Computed values

| Crystal | Symmetry | System | Theory | Remark | Magnetic moment per atom [μB/atom] |
|---|---|---|---|---|---|
| IrCo | Pnma | (0 0 1) facet, 10.3 Å film | HISS | - | 1.66 |
| ZrVS4 | Pc | - | r²SCAN+SOC | - | 0.17 |
| MnP-type FeAs | - | (0 0 1) facet, 11.8 Å film | BEEF-vdW | not the ground state | 0.44 |
| Fe2PdNi | I4/mmm | (1 0 0) facet, 5.4 Å film | r2SCAN | - | 1.85 |
| NiVO4 | C2/m | (0 0 1) facet, 12.0 Å film | PBEsol | - | 0.09 |
| Sr3PbCu2O6 | C2 | - | HSE12 | doubtful | 0.00 |
| Ca4FeMn2C5 | C2/m | - | HSE06 | - | 0.74 |
| Nb2MnFe2Al | Cmcm | - | PBEsol | - | 0.63 |